At the r2SCAN level, Cr2S3 (chromium sulfide) (space group P21/m, monoclinic) shows a mean on-site force constant Φii of Cr of 182 N/m and a mean on-site force constant Φii of S of 151 N/m.
At the r2SCAN+rVV10 level, beta-MoTe2 shows a mean on-site force constant Φii of Mo of 249 N/m and a mean on-site force constant Φii of Te of 137 N/m.